Compound & Symmetry & Functional & Bulk elastic modulus [GPa] \\
\hline
Cu$_3$GaTe$_4$ & No. 121 & r2SCAN meta-GGA & 58 \\